DFT results

Task: estimate the HSE06 result for the (110) facet of AuBa₃ in Cmcm, No. 63 (slab thickness = 8.4 Å).
Answer: work function 2.3 eV

Task: estimate the HSEsol result for the (110) facet of AuNaC₂ in P4/mmm, No. 123 (slab thickness = 5.3 Å).
Answer: theoretical band gap 3.0 eV

Task: estimate the PET-OMat-S (machine-learned potential) result for Sr2Pb4I5Br7 in Pm (remark: doubtful: it includes the strain energy of another functional's geometry).
Answer: energy of mixing from SrPb2Br6 and SrPb2I6 in the R-3m structure 7.414 meV/atom

Q: What does LDA give for a Bi atom occupying a Ge lattice site (5-fold site) in Ni₂ZrGe₃ in I4/mmm, No. 139 (1/12 substitution) (remark: doubtful: it includes the strain energy of another functional's geometry)?
A: The substitution energy is 2.0 eV.

Task: estimate the r²SCAN result for a Te atom occupying a P lattice site (next to 4 In) in Ga₅In₂P₃Sb₄ in Cm, No. 8 (1/9 substitution).
Answer: lattice constant a 7.355 Å, lattice constant b 4.278 Å, lattice constant c 24.40 Å, mean distance from the doped site to its 4 nearest neighbours 2.895 Å and change in volume per atom 2.354 %

Task: estimate the r²SCAN result for ScNbGe in I4/mmm.
Answer: volume 19 Å³ per atom

Q: What does PBEsol give for a neutral vacant Tb site in Fe₂TbSi₂ in I4/mmm, No. 139 (simulation box of 25 atoms) (remark: not the ground state)?
A: The density of states within about 0.4 eV of the Fermi level is 1.655 states/eV per atom, the spin polarisation near the Fermi level is -60.50 %, the net spin moment of the cell is 28.3 μB and the largest spin moment on one atom is 5.953 μB.

Task: estimate the HSE06 result for neutral Cd on the Hg site (site 2 of 2) in Zn₃Hg₂CdTe₆ in Cm, No. 8 (simulation box of 36 atoms).
Answer: theoretical widest gap near the Fermi level 1.221 eV and theoretical gap between filled and empty levels 1.221 eV

Q: What does r²SCAN give for a neutral vacant H site (6-fold site) in Rb₅H₃Cl₂ in C2/m, No. 12 (30-atom simulation cell, with respect to the elemental phases)?
A: The formation energy is 1.0 eV.

Q: What does r²SCAN give for an Ir atom occupying an Ag lattice site in chalcopyrite InAgSe₂ in I-42d, No. 122 (1/8 substitution) (remark: doubtful: the moment doesn't fit the electron count, so bands are partly filled on this k-mesh)?
A: The net spin moment of the cell is 1.111 μB and the largest spin moment on one atom is 0.608 μB.

Q: What does HSE03 give for a Nb atom occupying a vanadium lattice site in V₂Mg₃O₈ in Cmce, No. 64 (1/4 substitution)?
A: The theoretical widest gap near the Fermi level is 4.749 eV and the theoretical gap between filled and empty levels is 4.749 eV.
When undoped V2Mg3O8 (Cmce) is measured, the optical gap is 3.85 eV (fundamental absorption boundary, optical absorption).

Q: What does PBEsol give for an As atom occupying a Sb lattice site in CuYbSb in Cmc2₁, No. 36 (1/8 substitution) (remark: doubtful: the cells may differ in a second way, such as a distortion that only some of them made, so their differences needn't come from the stated change)?
A: The density of states within about 0.4 eV of the Fermi level is 4.257 states/eV per atom.

Task: estimate the HSE12s result for the (110) facet of AlRuMo in I4mm, No. 107 (slab thickness = 8.3 Å).
Answer: work function 4.6 eV

Task: estimate the r2SCAN+D3(BJ)-ATM result for a Mo atom occupying a W lattice site (site 1 of 2) in W₃O₈ in P2/c, No. 13 (1/12 substitution).
Answer: density of states within about 0.4 eV of the Fermi level 0.170 states/eV per atom, spin polarisation near the Fermi level 46.76 %, net spin moment of the cell 1.999 μB and largest spin moment on one atom 1.564 μB

Task: estimate the r²SCAN result for neutral Bi on the Ti site in BiInTi₆ in Pm-3, No. 200 (32-atom simulation cell, with respect to the elemental phases).
Answer: formation energy 0.7 eV

Task: estimate the r2SCAN+SOC result for a neutral interstitial He atom in Sn₂Au₉Ca₃ in C2/m, No. 12 (simulation box of 28 atoms).
Answer: density of states within about 0.4 eV of the Fermi level 0.338 states/eV per atom

Task: estimate the LDA result for a P atom occupying a C lattice site in Y₅C in R-3m, No. 166 (1/4 substitution).
Answer: density of states within about 0.4 eV of the Fermi level 1.305 states/eV per atom

Q: What does HSE06 give for a neutral Al-on-Ga antisite in Fe2GaAl in Fm-3m (32-atom cell, from the pure elements) (remark: doubtful: it includes the strain energy of another functional's geometry)?
A: The formation energy is -4.3 eV.

Q: What does PBEsol give for a neutral Sr interstitial in V₂SrBa₂O₈ in R-3m, No. 166 (simulation box of 26 atoms)?
A: The net spin moment of the cell is 2 μB and the largest spin moment on one atom is 0.661 μB.

Task: estimate the r²SCAN result for In4GaP4Sb in Imm2.
Answer: lowest optical phonon at the zone centre (negative if imaginary) 37.97 cm⁻¹

Task: estimate the PET-OMAD-S (machine-learned potential) result for a neutral vacant Sb site in Sn₄Sb₂TeSe in Fmm2, No. 42 (32-atom simulation cell, with respect to the elemental phases).
Answer: formation energy 0.8 eV

Task: estimate the HSE06 result for the (100) facet of NiCoLaAs₂ in I-4m2, No. 119 (slab thickness = 6.1 Å).
Answer: theoretical band gap 0.0 eV

Task: estimate the DD-RSH-CAM result for Ta₂Sr₃O₈ in R-3m, No. 166.
Answer: theoretical band gap 7.3 eV

Q: What does optB88-vdW give for the (010) facet of Ni₅Co in Cmmm, No. 65 (slab thickness = 10.4 Å) (remark: doubtful: it includes the strain energy of another functional's geometry)?
A: The surface energy is 2.7 J/m².

Task: estimate the r²SCAN result for Mo₂W₃Ta₂ in R-3m, No. 166.
Answer: formation energy -0.1 eV per atom

Q: What does PBEsol give for neutral Ta on the W site (site 1 of 2) in a sheet of MoW₂Ta₂S₁₀ (30-atom simulation cell, with respect to the elemental phases)?
A: The formation energy is -0.5 eV.

Task: estimate the HSE06 result for an Ir atom occupying a Fe lattice site in L12-ordered PtFe₃ (1/24 substitution) (remark: doubtful: the cells may be in different spin or electronic states, so their differences needn't come from the stated change).
Answer: density of states within about 0.4 eV of the Fermi level 0.419 states/eV per atom and spin polarisation near the Fermi level -57.46 %

Task: estimate the PET-OMAD-S (machine-learned potential) result for HgCdMg₂Se₄ in Cm, No. 8.
Answer: energy of mixing from Cd3HgSe4 and Mg3HgSe4 in the R3m structure 1.540 meV/atom

Task: estimate the HISS result for the (11-20) surface of YbZn2As2 in P-3m1 (8.3 Å film) (remark: doubtful: it includes the strain energy of another functional's geometry).
Answer: surface energy 0.8 J/m²

Task: estimate the PBEsol result for In₅FeY in P4/mmm, No. 123.
Answer: density of states within about 0.4 eV of the Fermi level 0.469 states/eV per atom and largest spin moment on one atom 1.824 μB

Q: What does PBEsol give for RhPtCu2 in R3m?
A: The bulk modulus is 226 GPa.

Q: What does PBEsol give for Ir substituting for Ru in SrRu2O6 in P-31m (1 in 6)?
A: The net spin moment of the cell is 1 μB and the largest spin moment on one atom is 0.963 μB.